Calculated properties

At the DFT (r2SCAN) level, Mn2 Na4 O10 Rh1 Sc3 (P3m1) shows an energy of formation of -2.51 eV per atom.
At the DFT (r2SCAN) level, Fe4 Ga1 S8 (F-43m) shows a volume of 16.9 Å³ per atom.
According to isotropic Eliashberg theory in PBEsol, Co1 Pd2 Te2 (Ibam) has a superconducting temperature by isotropic Eliashberg theory of 0.0 K.
According to DFT (r2SCAN), Cu5 Ni1 Pd2 (I4/mmm) (remark: the magnetic order is undecided) has a net moment of 0.00 μB per atom.